Computed values

At the HSE06 hybrid DFT level, Ca$_2$O$_4$Ti (Pbam) shows a net magnetic moment μ of 0.00 Bohr magnetons per atom.
According to HSE06 hybrid DFT, BaSrTi2O6 (P4/mmm) has an average volume per atom of 12.2 Å^3/atom.
According to r2SCAN meta-GGA, an ordered Ta$_{0.75}$Nb$_{0.25}$As(111) slab (Pmm2) has a surface energy σ of 2.04 J m⁻².
At the r2SCAN meta-GGA level, Al$_3$F$_{11}$H$_4$Rb$_6$ (P4/mmm) shows an average volume per atom of 18.0 Å^3/atom.
At the r2SCAN meta-GGA level, AgO (silver(I,III) oxide) (I4$_1$/a) shows a ρ of 7.65 g/cm³, a decomposition energy (negative if stable) of -34 meV atom⁻¹ and an E$_{coh}$ of 3.00 eV atom⁻¹. Experiment gives AgO (P21/c) a density of 7.483 g/cm³ (298 K).
According to r2SCAN meta-GGA, C$_2$TiW (R$\bar{3}$m) has a ΔE$_f$ of -0.50 eV atom⁻¹.
At the r2SCAN meta-GGA level, monoclinic dicopper tin trisulfide shows a ρ of 4.74 g/cm³, a decomposition energy (negative if stable) of 19 meV atom⁻¹, an E$_{coh}$ of 3.74 eV atom⁻¹ and a N(E$_F$) of 0.01 per eV per atom. As measured, it has a density of 4.708 g/cm³ (monoclinic, X-ray density).
According to r2SCAN meta-GGA, TiP-type zirconium monoarsenide (P6$_3$/mmc) has a compression modulus of 126 GPa.
According to r2SCAN meta-GGA, an Al$_2$Ga$_2$MnRh$_2$(01$\bar{1}$5) slab (R$\bar{3}$m) (remark: on (01−15), with the saddle 0.28 eV below the gas) has a H$_2$ dissociation barrier starting from the gas-phase molecule at the r2SCAN level of 0 eV.
At the r2SCAN meta-GGA level, Ba$_2$O$_6$TaTh (I4/m) shows a ΔE$_f$ of -3.32 eV atom⁻¹.
According to HSE06 hybrid DFT, AuO$_8$ScW$_2$ (C2/c) has a calculated minimum vertical gap between the valence and conduction bands of 2.57 eV.
According to r2SCAN meta-GGA, Ag$_2$GeMgS$_4$ (I$\bar{4}$2m) has a shear modulus μ of 17 GPa and a Young's modulus (Y) of 47 GPa.
At the r2SCAN meta-GGA level, CuO$_6$PdV (P2$_1$2$_1$2) shows an average volume per atom of 9.9 Å^3/atom.
At the HSE06 hybrid DFT level, Ba$_2$H$_4$LiO$_2$Y (I4/mmm) shows a calculated band gap of 2.46 eV.
According to RPBE, a GaIr$_2$Li$_2$Zn$_3$(111) slab (Pn$\bar{3}$m) has a RPBE-calculated hydrogen adsorption energy ΔE_H* of -0.38 eV, a *OH adsorption energy ΔE from RPBE of -0.75 eV and a RPBE ΔΔE_ads (H − OH) of 0.37 eV.
At the r2SCAN+rVV10 level, CsLi$_{17}$S$_{24}$Sb$_5$V (P1) shows a fractional area of the dominant set of symmetry-equivalent faces on the Wulff polyhedron of 59 %.
According to r2SCAN+rVV10, AlBa$_4$Se$_5$ (P$\bar{1}$) has a ΔE$_f$ of -2.01 eV atom⁻¹.
At the r2SCAN meta-GGA level, Hf4SiN3 (P63/mmc) shows a ΔE$_f$ of -1.53 eV atom⁻¹.
At the r2SCAN+U level, a γ-nickel orthosilicate(100) slab (remark: may be polar) shows a surface energy σ of 2.41 J m⁻².
According to HSE06 hybrid DFT, CaO$_9$Si$_4$ (P$\bar{1}$) has a calculated band gap of 6.72 eV.
According to r2SCAN+rVV10, a Mg$_3$Se$_5$Sr$_2$(201) slab (C2/m) has a surface energy σ of 0.53 J m⁻².
At the HSE06 hybrid DFT level, Li2CaGd4Mg4Si4O16F8 (I4122) shows an average volume per atom of 11.7 Å^3/atom.
According to r2SCAN meta-GGA, GaGe$_4$Hf$_9$ (I4/mcm) has a ΔE$_f$ of -0.65 eV atom⁻¹.
At the r2SCAN meta-GGA level, CaGe$_{38}$Se$_{32}$TcTe$_8$ (P1) shows a ΔE$_f$ of -0.17 eV atom⁻¹.
According to r2SCAN meta-GGA, cubic Laves phase Co$_2$Zr has a compression modulus of 165 GPa. As measured, Co2Zr (Fd-3m) has a bulk modulus of 153 GPa.
According to r2SCAN meta-GGA, Y4Mg3S9 (I41/amd) has an average volume per atom of 23.8 Å^3/atom.
At the r2SCAN meta-GGA level, Bi$_{13}$O$_{24}$Y$_3$ (R3) shows a ρ of 8.08 g/cm³, a decomposition energy (negative if stable) of 17 meV atom⁻¹ and an E$_{coh}$ of 4.52 eV atom⁻¹.
According to HSE06 hybrid DFT, MgZn4O5 (Pna21) has an average volume per atom of 11.9 Å^3/atom.
At the r2SCAN meta-GGA level, OSeZr (P2$_1$3) shows a ΔE$_f$ of -2.63 eV atom⁻¹.
At the RPBE level, S$_4$TlZr$_2$ (P2$_1$/m) (compare: mixture) shows a RPBE equilibrium volume of 27.50 Å^3/atom and a RPBE formation energy of -1.355 eV atom⁻¹.
At the r2SCAN meta-GGA level, Gd3Ir (Pnma) shows a ΔE$_f$ of -0.54 eV atom⁻¹.
At the r2SCAN meta-GGA level, Sc2WO6 (P212121) shows a shear modulus μ of 72 GPa and a Young's modulus (Y) of 190 GPa.